Computed values

Q: What does optB88-vdW give for the (0 0 1) facet of Rb2MoO2S2 in C2/c, monoclinic (4.2 Å thick film)?
A: The ionization potential (IP) is 5.54 eV.

Q: What does WC give for the (1 0 0) facet of ordered W0.75Mo0.25C in Imm2, orthorhombic (5.8 Å thick film)?
A: The work function Φ is 4.27 eV.

Task: estimate the GFN1-xTB (tight binding) result for Si4CGe3 in P-4m2, tetragonal.
Answer: electronic density of states near the Fermi level (within about 0.4 eV) 0.081 states/eV per atom

Q: What does DFT-PBEsol give for Au9Sn in C2/m, monoclinic?
A: The smallest interatomic separation is 2.859 angstrom.